DFT results

MACE-MPA-0 (machine-learned potential) gives Y4LuP5 in No. 87 an E_f of -1.6 eV per atom.
DFT (LDA) gives Pb4SnSe5 in No. 12 (remark: doubtful: it includes the strain energy of another functional's geometry) an E_f of -0.5 eV per atom.
DFT-PBEsol predicts that Cr3Rh5 in No. 38 (remark: doubtful) has an E_f of -0.1 eV per atom.
SevenNet-0 (machine-learned potential) gives a sheet of PVS4 in C2/m (1 layer) (remark: doubtful: it includes the strain energy of another functional's geometry) an E_f of -0.5 eV per atom.
SevenNet-0 (machine-learned potential) gives Ir2BiO6 in No. 162 (remark: not the ground state) an E_f of -0.9 eV per atom.
rVV10 gives a 2D sheet of Nb2Te in No. 129 (1-layer) an E_f of -0.2 eV per atom.
DFT (LDA) gives CaTiIr2Ge in No. 119 (remark: doubtful: it includes the strain energy of another functional's geometry) an E_f of -0.7 eV per atom.
DFT (LDA) gives MgPtIn in No. 107 (remark: doubtful: it includes the strain energy of another functional's geometry) an E_f of -0.6 eV per atom.
SCAN+rVV10 gives LaPt2Ge in Cmcm (remark: doubtful: it includes the strain energy of another functional's geometry) an E_f of -1.2 eV per atom.
DFT (LDA) gives Cd3PbSSeTe2 in No. 69 (remark: doubtful: it includes the strain energy of another functional's geometry) an E_f of -0.4 eV per atom.
BLYP gives Ba2CdP2 in No. 36 (remark: doubtful: it includes the strain energy of another functional's geometry) an E_f of -1.1 eV per atom.
DFT-r2SCAN predicts that RuAgF6 in No. 163 has an E_f of -1.8 eV per atom.
r2SCAN+SOC gives HfZr4Zn in No. 123 an E_f of -0.1 eV per atom.
DFT-r2SCAN predicts that BaHfV2O8 in No. 164 has an E_f of -3.1 eV per atom.
SOGGA predicts that Mg5Zn4Al4 in No. 87 (remark: doubtful: it includes the strain energy of another functional's geometry) has an E_f of 0.0 eV per atom.
r2SCAN+D3(BJ)-ATM+SOC predicts that Cu3IrIn8 in No. 221 has an E_f of -0.1 eV per atom.
TM predicts that NiAgIn2 in No. 44 (remark: doubtful: it includes the strain energy of another functional's geometry) has an E_f of -0.1 eV per atom.
DFT-r2SCAN predicts that Tl2SeBr6 in I4/m has an E_f of -0.7 eV per atom.
DFT-PBEsol gives Ti5Co6Cu in No. 71 an E_f of -0.4 eV per atom.
DFT-r2SCAN gives Ga2Al2BP5 in No. 8 an E_f of -0.5 eV per atom.
DFT-PBEsol gives BaCu2GeSe4 in No. 152 an E_f of -0.7 eV per atom.
MACE-MPA-0 (machine-learned potential) predicts that Zn4Si3GeO12 in No. 8 has an E_f of -2.2 eV per atom.
MS-PBEl gives Hf2WSi2 in P4/mbm (remark: doubtful: it includes the strain energy of another functional's geometry) an E_f of -0.7 eV per atom.
rVV10 predicts that SnGe2ZnO4 in No. 6 has an E_f of -1.3 eV per atom.
MACE-MPA-0 (machine-learned potential) gives Cu2Ge in No. 129 an E_f of 0.0 eV per atom.
DFT-PBEsol gives Cd4Hg4TeS7 in No. 1 an E_f of -0.4 eV per atom.
WC gives BiGa2AlN4 in No. 40 (remark: doubtful: it includes the strain energy of another functional's geometry) an E_f of -0.2 eV per atom.
DFT-HSE06 gives CaTiN2 in No. 59 an E_f of -1.5 eV per atom.
DFT-HSE06 gives Ba4Cu3 in No. 12 an E_f of 0.0 eV per atom.
As measured, InSb (cubic, F-43m) has a formation enthalpy of -30.5 kJ/mol (298 K). MACE-MPA-0 (machine-learned potential) predicts that indium(III) antimonide-IV in No. 63 (remark: doubtful: it relaxed to a cell whose proportions differ from the given one's by over 8%) has an E_f of 0.0 eV per atom.
DFT-HSE06 gives Ti2Mo3Si4 in No. 14 (remark: doubtful: it includes the strain energy of another functional's geometry) an E_f of -0.6 eV per atom.
PET-MAD-S 1.6 (machine-learned potential) gives Hf8ZrTi3N4 in No. 12 an E_f of -1.0 eV per atom.